Compound	Case	Functional	Remark	Result
amorphous In-Ga-Zn-O (In:Ga:Zn = 1:1:4)	Zn atom (bonded to 4 O; 3.17 Å from the defect) at interstitial H (charge -1; as H on metal; nearest metals Zn at 1.9 Å, In at 1.9 Å, Zn at 2.2 Å, Zn at 2.5 Å and Zn at 3.2 Å)	HSE06 on r²SCAN geometries	such values missed their lab check; a learned potential made the glass; usually not the lowest form at this charge; includes a lasting rearrangement of the glass; the sign means little, as η is near 1	⁶⁷Zn quadrupole coupling C_Q (eQV_zz/h) -15.6 MHz
amorphous oxide of Ga and Zn in the atomic ratio 1:1	Zn atom (neighbours O at 1.95, 2.00 and 2.00 Å; H at 1.73 Å; nearest metal Ga at 2.93 Å; 1.73 Å from the defect) at an O vacancy holding one H (charge +1; as H on metal; the missing O was bonded to 1 Ga and 3 Zn; nearest metals Zn at 1.7 Å, Zn at 2.0 Å, Ga at 2.1 Å, Zn at 2.9 Å and Ga at 3.4 Å)	LAK on r²SCAN geometries	such values missed their lab check; a learned potential made the glass	⁶⁷Zn quadrupole coupling C_Q (eQV_zz/h) 25.0 MHz; asymmetry parameter of the nuclear quadrupole interaction 0.44
amorphous Ga-Zn oxide (Ga:Zn = 1:5)	Zn atom (bonded to 3 O and 1 H; to 4 O without the defect; 1.85 Å from the defect) at an O vacancy holding one H (charge +1; as H on metal; the missing O was bonded to 4 Zn; nearest metals Zn at 1.8 Å, Zn at 1.9 Å, Zn at 2.6 Å, Zn at 2.7 Å and Zn at 3.1 Å)	LAK on r²SCAN geometries	such values missed their lab check; a learned potential made the glass	⁶⁷Zn quadrupole coupling C_Q (eQV_zz/h) -21.2 MHz
amorphous In-Ga-Zn oxide (In:Ga:Zn = 2:1:3)	Zn atom (bonded to 4 O at 1.95 to 2.07 Å), defect-free, quenched sample 3	LAK on r²SCAN geometries	such values missed their lab check; a learned potential made the glass	⁶⁷Zn quadrupole coupling C_Q (eQV_zz/h) 25.0 MHz
amorphous oxide of In and Zn in the atomic ratio 1:2	Zn atom (bonded to 4 O; 2.48 Å from the defect) at interstitial H (charge +1; as a hydroxyl; nearest metals Zn at 2.5 Å, Zn at 2.5 Å, Zn at 2.7 Å, Zn at 2.7 Å and In at 2.8 Å)	LAK on r²SCAN geometries	such values missed their lab check; a learned potential made the glass	⁶⁷Zn quadrupole coupling C_Q (eQV_zz/h) 19.3 MHz
amorphous In-Ga-Zn-O (In:Ga:Zn = 5:1:6)	Zn atom (bonded to 4 O; 3.60 Å from the defect) at interstitial H (charge +1; as a hydroxyl; nearest metals Ga at 2.6 Å, In at 2.7 Å, In at 2.8 Å, In at 2.9 Å and Zn at 3.3 Å)	r²SCAN	such values missed their lab check; a learned potential made the glass	⁶⁷Zn quadrupole coupling C_Q (eQV_zz/h) -24.7 MHz; asymmetry parameter of the nuclear quadrupole interaction 0.28
amorphous In-Ga-Zn-O (In:Ga:Zn = 2:1:2)	Zn atom (bonded to 4 O; 3.71 Å from the defect) at an O vacancy (charge +2; the missing O was bonded to 2 In, 1 Ga and 1 Zn; nearest metals Ga at 2.1 Å, Zn at 2.4 Å, In at 2.4 Å, In at 2.7 Å and Ga at 3.0 Å)	LAK on r²SCAN geometries	such values missed their lab check; a learned potential made the glass; includes a lasting rearrangement of the glass	⁶⁷Zn quadrupole coupling C_Q (eQV_zz/h) 31.6 MHz
amorphous In-Ga-Zn oxide (In:Ga:Zn = 1:1:2)	Zn atom (neighbours O at 1.89, 1.95 and 1.95 Å; H at 1.61 Å; nearest metal In at 2.88 Å; 1.61 Å from the defect) at an O vacancy holding one H (charge -1; as H on metal; the missing O was bonded to 1 In, 1 Ga and 2 Zn; nearest metals In at 1.6 Å, Ga at 1.6 Å, Zn at 2.5 Å, Ga at 2.9 Å and Zn at 2.9 Å)	LAK on r²SCAN geometries	such values missed their lab check; a learned potential made the glass; metals trap two of the electrons, and in HSE06 such forms are almost never as stable as charge +1	⁶⁷Zn quadrupole coupling C_Q (eQV_zz/h) 15.9 MHz; asymmetry parameter of the nuclear quadrupole interaction 0.58
amorphous oxide of In and Zn in the atomic ratio 1:5	Zn atom (bonded to 4 O; 3.41 Å from the defect) at an O vacancy (charge 0; the missing O was bonded to 1 In and 3 Zn; nearest metals Zn at 1.6 Å, Zn at 2.1 Å, Zn at 2.3 Å, In at 2.6 Å and Zn at 3.3 Å)	r²SCAN	such values missed their lab check; a learned potential made the glass	⁶⁷Zn quadrupole coupling C_Q (eQV_zz/h) 12.8 MHz; asymmetry parameter of the nuclear quadrupole interaction 0.49
amorphous oxide of In and Zn in the atomic ratio 1:3	Zn atom (bonded to 4 O; 3.42 Å from the defect) at an O vacancy (charge 0; the missing O was bonded to 1 In and 3 Zn; nearest metals Zn at 1.8 Å, Zn at 1.9 Å, In at 2.2 Å, Zn at 2.8 Å and Zn at 3.4 Å)	r²SCAN	such values missed their lab check; a learned potential made the glass	⁶⁷Zn quadrupole coupling C_Q (eQV_zz/h) 16.0 MHz; asymmetry parameter of the nuclear quadrupole interaction 0.51
amorphous oxide of Ga and Zn in the atomic ratio 2:1	Zn atom (bonded to 4 O; to 3 O without the defect; 3.99 Å from the defect) at an O vacancy with one H 4.1 Å away (charge -1; as H on metal; the missing O was bonded to 2 Ga and 1 Zn; the metals nearest to the vacant site are Zn at 1.3 Å, Ga at 1.4 Å, Ga at 2.5 Å, Ga at 3.3 Å and Ga at 3.7 Å)	HSE06 on r²SCAN geometries	such values missed their lab check; a learned potential made the glass; metals trap two of the electrons; includes a lasting rearrangement of the glass	⁶⁷Zn quadrupole coupling C_Q (eQV_zz/h) 51.6 MHz
amorphous oxide of Ga and Zn in the atomic ratio 1:2	Zn atom (bonded to 3 O; to 4 O without the defect; 1.84 Å from the defect) at an O vacancy (charge 0; the missing O was bonded to 1 Ga and 3 Zn; nearest metals Zn at 1.4 Å, Zn at 1.8 Å, Zn at 1.8 Å, Ga at 3.2 Å and Zn at 3.2 Å)	LAK on r²SCAN geometries	such values missed their lab check; a learned potential made the glass; includes a lasting rearrangement of the glass	⁶⁷Zn quadrupole coupling C_Q (eQV_zz/h) -15.6 MHz
amorphous In-Ga-Zn-O (In:Ga:Zn = 1:2:1)	Zn atom (bonded to 4 O; 3.85 Å from the defect) at an O vacancy holding two H (charge +2; as one H on metal and a hydroxyl; the missing O was bonded to 2 In, 1 Ga and 1 Zn; nearest metals Zn at 2.0 Å, In at 2.2 Å, In at 2.3 Å, Ga at 2.5 Å and In at 3.4 Å)	LAK on r²SCAN geometries	such values missed their lab check; a learned potential made the glass	⁶⁷Zn quadrupole coupling C_Q (eQV_zz/h) 15.0 MHz
amorphous In-Ga-Zn-O (In:Ga:Zn = 1:3:6)	Zn atom (bonded to 4 O at 1.92 to 2.04 Å), pristine structure from quench run 8	r²SCAN with semicore states	such values missed their lab check; a learned potential made the glass	⁶⁷Zn quadrupole coupling C_Q (eQV_zz/h) -18.2 MHz
amorphous In-Ga-Zn-O (In:Ga:Zn = 4:2:3)	Zn atom (bonded to 3 O and 1 H; to 4 O without the defect; 1.84 Å from the defect) at an O vacancy holding two H (charge 0; as two H on metals; the missing O was bonded to 1 In, 1 Ga and 2 Zn; nearest metals Ga at 1.6 Å, Zn at 1.9 Å, In at 2.5 Å, Zn at 2.7 Å and Zn at 3.4 Å)	r²SCAN	such values missed their lab check; a learned potential made the glass	⁶⁷Zn quadrupole coupling C_Q (eQV_zz/h) -23.5 MHz; asymmetry parameter of the nuclear quadrupole interaction 0.46
amorphous oxide of In and Zn in the atomic ratio 1:1	Zn atom (bonded to 4 O; 3.33 Å from the defect) at an O vacancy (charge 0; the missing O was bonded to 1 In and 3 Zn; nearest metals In at 1.5 Å, Zn at 1.9 Å, Zn at 2.2 Å, Zn at 2.9 Å and Zn at 3.3 Å)	HSE06 on r²SCAN geometries	such values missed their lab check; a learned potential made the glass	⁶⁷Zn quadrupole coupling C_Q (eQV_zz/h) 17.9 MHz
amorphous In-Ga-Zn oxide (In:Ga:Zn = 1:4:1)	Zn atom (bonded to 5 O and 1 H; to 5 O without the defect; 1.91 Å from the defect) at interstitial H (charge -1; as H on metal; nearest metals Ga at 1.7 Å, Zn at 1.9 Å, Ga at 2.5 Å, Ga at 2.6 Å and Ga at 3.2 Å)	HSE06 on r²SCAN geometries	such values missed their lab check; a learned potential made the glass; usually not the lowest form at this charge	⁶⁷Zn quadrupole coupling C_Q (eQV_zz/h) 9.4 MHz
amorphous oxide of In and Zn in the atomic ratio 2:1	Zn atom (bonded to 4 O at 1.86 to 2.11 Å), pristine structure from quench run 6	LAK on r²SCAN geometries	such values missed their lab check; a learned potential made the glass	⁶⁷Zn quadrupole coupling C_Q (eQV_zz/h) -36.1 MHz
amorphous oxide of Ga and Zn in the atomic ratio 5:1	Zn atom (bonded to 4 O; 3.74 Å from the defect) at an O vacancy (charge +2; the missing O was bonded to 2 Ga and 1 Zn; nearest metals Ga at 1.8 Å, Zn at 2.4 Å, Ga at 2.5 Å, Ga at 3.2 Å and Ga at 3.5 Å)	r²SCAN	such values missed their lab check; a learned potential made the glass	⁶⁷Zn quadrupole coupling C_Q (eQV_zz/h) 14.8 MHz; asymmetry parameter of the nuclear quadrupole interaction 0.44
amorphous InGaZnO4 generated with a cooling rate of 3 K/ps	Zn atom (bonded to 4 O; 2.63 Å from the defect) at interstitial H (charge -1; as a hydroxyl; nearest metals Ga at 2.4 Å, Ga at 2.4 Å, Zn at 2.6 Å, Ga at 3.2 Å and Ga at 3.3 Å)	r²SCAN	such values missed their lab check; a learned potential made the glass; it may ionize in a larger cell; metals trap two of the electrons, and in HSE06 such forms are almost never as stable as charge +1	⁶⁷Zn quadrupole coupling C_Q (eQV_zz/h) -17.1 MHz; asymmetry parameter of the nuclear quadrupole interaction 0.71